- Pa3Be2Si4 (C2/m): DFT (r2SCAN) 6d orbital population per Pa atom (occupied states) 3.1, centre of gravity of the occupied Pa 6d states with respect to the Fermi energy -2.94 eV, 5f orbital population per Pa atom (occupied states) 1.6, centre of gravity of the occupied Pa 5f states with respect to the Fermi energy -0.92 eV, 3p orbital population per Si atom (occupied states) 2.5, centre of gravity of the occupied Si 3p states with respect to the Fermi energy -3.56 eV
- ZnNiCoF6 (P-31c, No. 163): r2SCAN+U 2p orbital population per F atom (occupied states) 5.7, fluorine 2p band centre (filled states only, valence band top at zero) -3.94 eV
- (ClO2)RhF5 (P2_1/c, No. 14): r2SCAN+rVV10 2p orbital population per F atom (occupied states) 5.5, fluorine 2p band centre (filled states only, valence band top at zero) -3.79 eV
- MgZn4Al (F-43m): DFT (r2SCAN) 3d orbital population per Zn atom (occupied states) 10, centre of gravity of the occupied Zn 3d states with respect to the Fermi energy -8.21 eV, 3p orbital population per Al atom (occupied states) 3.3, centre of gravity of the occupied Al 3p states with respect to the Fermi energy -3.98 eV
- Cs4KZn3F12 (Im-3m, No. 229): DFT (r2SCAN) 5p orbital population per Cs atom (occupied states) 5.9, centre of gravity of the occupied Cs 5p states with respect to the Fermi energy -4.79 eV, 3p orbital population per K atom (occupied states) 6.0, centre of gravity of the occupied K 3p states with respect to the Fermi energy -10.37 eV, 3d orbital population per Zn atom (occupied states) 9.8, centre of gravity of the occupied Zn 3d states with respect to the Fermi energy -3.93 eV
- SrLa3Ru (Pm-3m): DFT (r2SCAN) 5d orbital population per La atom (occupied states) 2.2, centre of gravity of the occupied La 5d states with respect to the Fermi energy -1.54 eV, 4f orbital population per La atom (occupied states) 0.2, centre of gravity of the occupied La 4f states with respect to the Fermi energy -1.59 eV, 4d orbital population per Ru atom (occupied states) 7.4, centre of gravity of the occupied Ru 4d states with respect to the Fermi energy -2.38 eV
- Ba2CuSnS5 (Cmc2_1, No. 36): r2SCAN+rVV10 5p orbital population per Sn atom (occupied states) 2.0, 3p orbital population per S atom (occupied states) 5.0, centre of gravity of the occupied S 3p states with respect to the Fermi energy -2.23 eV
- Tl5PuSe4 (C2/m, No. 12): r2SCAN+rVV10 4p orbital population per Se atom (occupied states) 4.5, selenium 4p band centre (filled states only, valence band top at zero) -2.30 eV
- half-Heusler ZrPtSn: DFT (r2SCAN) 4d orbital population per Zr atom (occupied states) 3.0, zirconium 4d band centre (filled states only, valence band top at zero) -2.18 eV, 5d orbital population per Pt atom (occupied states) 8.9, platinum 5d band centre (filled states only, valence band top at zero) -3.83 eV, 5s orbital population per Sn atom (occupied states) 1.4, tin 5s band centre (filled states only, valence band top at zero) -7.59 eV
- Ir4SnBi12 (Im-3, No. 204): r2SCAN+rVV10 6s orbital population per Bi atom (occupied states) 1.8, centre of gravity of the occupied Bi 6s states with respect to the Fermi energy -11.18 eV, 6p orbital population per Bi atom (occupied states) 3.1, centre of gravity of the occupied Bi 6p states with respect to the Fermi energy -3.14 eV
- BaNi2Sn2 (C2/m, No. 12): DFT (r2SCAN) 5p orbital population per Ba atom (occupied states) 6.0, centre of gravity of the occupied Ba 5p states with respect to the Fermi energy -13.68 eV, 3d orbital population per Ni atom (occupied states) 9.0, centre of gravity of the occupied Ni 3d states with respect to the Fermi energy -1.67 eV, 5s orbital population per Sn atom (occupied states) 1.6, centre of gravity of the occupied Sn 5s states with respect to the Fermi energy -7.46 eV
- CuPd3O6 (Cmmm, No. 65): r2SCAN+U 3d orbital population per Cu atom (occupied states) 9.2, centre of gravity of the occupied Cu 3d states with respect to the Fermi energy -4.32 eV, 4d orbital population per Pd atom (occupied states) 8.1, centre of gravity of the occupied Pd 4d states with respect to the Fermi energy -4.04 eV, 2p orbital population per O atom (occupied states) 4.9, centre of gravity of the occupied O 2p states with respect to the Fermi energy -4.49 eV
- HoFe6Ga6 (Immm, No. 71): DFT (r2SCAN) 5d orbital population per Ho atom (occupied states) 2.5, centre of gravity of the occupied Ho 5d states with respect to the Fermi energy -2.83 eV, 3d orbital population per Fe atom (occupied states) 6.8, centre of gravity of the occupied Fe 3d states with respect to the Fermi energy -2.47 eV, 4s orbital population per Ga atom (occupied states) 1.2, centre of gravity of the occupied Ga 4s states with respect to the Fermi energy -6.66 eV
- Ti3NbMn8 (P3m1, No. 156): DFT (r2SCAN) 3d orbital population per Ti atom (occupied states) 2.9, centre of gravity of the occupied Ti 3d states with respect to the Fermi energy -1.54 eV, 4d orbital population per Nb atom (occupied states) 4.5, centre of gravity of the occupied Nb 4d states with respect to the Fermi energy -2.04 eV, 3d orbital population per Mn atom (occupied states) 5.7, centre of gravity of the occupied Mn 3d states with respect to the Fermi energy -2.80 eV
- FrIn3Br8 (P-3m1, No. 164): r2SCAN+rVV10 5s orbital population per In atom (occupied states) 1.2, indium 5s band centre (filled states only, valence band top at zero) -3.74 eV, 5p orbital population per In atom (occupied states) 1.2, 4p orbital population per Br atom (occupied states) 5.4, bromine 4p band centre (filled states only, valence band top at zero) -1.65 eV
- C13H13ClCuN2O2 (P-1, No. 2): r2SCAN+rVV10 2p orbital population per C atom (occupied states) 2.7, carbon 2p band centre (filled states only, valence band top at zero) -5.36 eV, 2p orbital population per O atom (occupied states) 4.7, oxygen 2p band centre (filled states only, valence band top at zero) -3.87 eV, 3p orbital population per Cl atom (occupied states) 5.6, chlorine 3p band centre (filled states only, valence band top at zero) -1.97 eV
- Y3FeAl3Ge2 (P-62m, No. 189): DFT (r2SCAN) 4s orbital population per Ge atom (occupied states) 1.3, centre of gravity of the occupied Ge 4s states with respect to the Fermi energy -8.88 eV, 4p orbital population per Ge atom (occupied states) 3.1, centre of gravity of the occupied Ge 4p states with respect to the Fermi energy -2.71 eV
- Sc2Pd2In (P4/mbm): DFT (r2SCAN) 3d orbital population per Sc atom (occupied states) 1.7, centre of gravity of the occupied Sc 3d states with respect to the Fermi energy -2.24 eV, 4d orbital population per Pd atom (occupied states) 9.3, centre of gravity of the occupied Pd 4d states with respect to the Fermi energy -3.57 eV, 5s orbital population per In atom (occupied states) 1.2, centre of gravity of the occupied In 5s states with respect to the Fermi energy -5.77 eV
- NdP5O14 (Pmna): DFT (r2SCAN) 5d orbital population per Nd atom (occupied states) 1.1, neodymium 5d band centre (filled states only, valence band top at zero) -3.65 eV, 3p orbital population per P atom (occupied states) 1.1, phosphorus 3p band centre (filled states only, valence band top at zero) -5.91 eV, 2p orbital population per O atom (occupied states) 4.9, oxygen 2p band centre (filled states only, valence band top at zero) -3.00 eV
- MoFe2Pt5 (Pbam, No. 55): DFT (r2SCAN) 4d orbital population per Mo atom (occupied states) 5.2, centre of gravity of the occupied Mo 4d states with respect to the Fermi energy -3.11 eV, 3d orbital population per Fe atom (occupied states) 6.4, centre of gravity of the occupied Fe 3d states with respect to the Fermi energy -3.74 eV, 5d orbital population per Pt atom (occupied states) 8.9, centre of gravity of the occupied Pt 5d states with respect to the Fermi energy -3.86 eV
- K3InSi2O7 (P6_3/mmc, No. 194): DFT (r2SCAN) 3p orbital population per K atom (occupied states) 6.0, potassium 3p band centre (filled states only, valence band top at zero) -11.78 eV, 5s orbital population per In atom (occupied states) 0.5, indium 5s band centre (filled states only, valence band top at zero) -6.06 eV, 5p orbital population per In atom (occupied states) 0.8, indium 5p band centre (filled states only, valence band top at zero) -4.02 eV
- V2OF5 (P1, No. 1): r2SCAN+U 3d orbital population per V atom (occupied states) 2.9, vanadium 3d band centre (filled states only, valence band top at zero) -3.17 eV, 2p orbital population per O atom (occupied states) 4.6, oxygen 2p band centre (filled states only, valence band top at zero) -3.90 eV, 2p orbital population per F atom (occupied states) 5.6, fluorine 2p band centre (filled states only, valence band top at zero) -4.98 eV
- K3CaZn2F9 (P-3m1, No. 164): DFT (r2SCAN) 3p orbital population per K atom (occupied states) 6.0, potassium 3p band centre (filled states only, valence band top at zero) -10.86 eV, 3d orbital population per Zn atom (occupied states) 10, zinc 3d band centre (filled states only, valence band top at zero) -2.84 eV, 2p orbital population per F atom (occupied states) 5.8, fluorine 2p band centre (filled states only, valence band top at zero) -2.31 eV
- Ac2GeMoO8 (I-4): DFT (r2SCAN) 4p orbital population per Ge atom (occupied states) 1.0, germanium 4p band centre (filled states only, valence band top at zero) -2.99 eV, 4d orbital population per Mo atom (occupied states) 3.3, molybdenum 4d band centre (filled states only, valence band top at zero) -5.00 eV, 2p orbital population per O atom (occupied states) 4.8, oxygen 2p band centre (filled states only, valence band top at zero) -2.33 eV